{"compound": "Ge/SiGe (Ge fraction 0.0625) interface on Si0.3125Ge0.6875(001)", "method": "HSE06 + spin-orbit coupling", "conduction band step from Ge to Si0.9375Ge0.0625 [eV]": -0.674, "valence band step from Si0.9375Ge0.0625 to Ge [eV]": 0.653, "calculated band gap of Ge [eV]": 0.699, "calculated band gap of Si0.9375Ge0.0625 [eV]": 0.679}